formula	symmetry	case	functional	remark	heat of formation [eV per atom]	experiment
RuNi<sub>4</sub>Ga<sub>5</sub>	P4/mmm, #123	-	HSE06	doubtful: it includes the strain energy of another functional's geometry	-0.46	-
Hf<sub>3</sub>ZrIr<sub>2</sub>Ga<sub>6</sub>	R3m, #160	-	r2SCAN	-	-0.64	-
KAlSe2	C2/c	-	SCAN	doubtful: it includes the strain energy of another functional's geometry	-1.30	-
RuOs2Pd4	C2/m	-	r2SCAN	-	0.19	-
LiMg<sub>3</sub>Rh<sub>4</sub>Zn<sub>4</sub>	Cm, #8	-	HSE06	doubtful: it includes the strain energy of another functional's geometry	-0.48	-
scandium oxide chloride (ScOCl)	Pmmn, #59	-	LDA	doubtful: it includes the strain energy of another functional's geometry	-3.27	formation enthalpy -957.3 kJ/mol (298 K)
Ga<sub>4</sub>Te<sub>2</sub>SeS	Pm, #6	-	r²SCAN+D3(BJ)	-	-0.55	-
HfTi3Ga2	Pmc21	-	r²SCAN+SOC	doubtful: it includes the strain energy of another functional's geometry	-0.39	-
KAgF<sub>6</sub>	R-3m, #166	-	HSE06	-	-1.25	-
BaSrCa4P2Sb2	I4mm	-	LAK	-	-1.13	-
Cs2CaZn2Se4	C2/m	-	HSE06	-	-1.35	-
KNa<sub>2</sub>Sb	Fm-3m, #225	-	PBEsol	-	-0.44	-
WNi3	Pm-3n	-	r²SCAN+rVV10	-	-0.02	-
Pd<sub>5</sub>Au<sub>2</sub>Zn<sub>2</sub>	C2/m, #12	-	vdW-DF3-opt1	doubtful: it includes the strain energy of another functional's geometry	-0.29	-
Zr<sub>3</sub>Ti<sub>5</sub>Co<sub>2</sub>Ag<sub>6</sub>	I4mm, #107	-	PBEsol	doubtful: it relaxed to a cell whose proportions differ from the given one's by over 8%	-0.09	-
Ta<sub>2</sub>RuCoSi<sub>2</sub>	R-3m, #166	-	r²SCAN+rVV10	-	-0.13	-
YScGa<sub>6</sub>Al<sub>4</sub>N<sub>12</sub>	C2, #5	-	PBEsol	doubtful: it relaxed to a cell whose proportions differ from the given one's by over 8%	-1.01	-
Mg<sub>2</sub>Al<sub>2</sub>S<sub>2</sub>Se<sub>3</sub>	P-3m1, #164	atomically thin sheet, 1 layer	r²SCAN+rVV10	doubtful: it includes the strain energy of another functional's geometry	-1.33	-
W<sub>2</sub>V<sub>2</sub>S<sub>5</sub>Se<sub>3</sub>	P3m1, #156	-	r²SCAN+D3(BJ)	-	-0.92	-
La<sub>2</sub>PdAgGe<sub>2</sub>	P-6m2, #187	-	r²SCAN+D3(BJ)+SOC	doubtful: it includes the strain energy of another functional's geometry	-0.85	-
BaSr3Zn2	P4mm	-	PBEsol	-	-0.12	-
Sr<sub>2</sub>OTe	Cmcm, #63	-	HSE06	-	-2.29	-
NaAg<sub>11</sub>Sb<sub>4</sub>O<sub>16</sub>	P2, #3	-	PBEsol	-	-0.72	-
ZnTe	F-43m	-	LDA	doubtful: it includes the strain energy of another functional's geometry	-0.42	formation enthalpy -119.3 kJ/mol (298 K)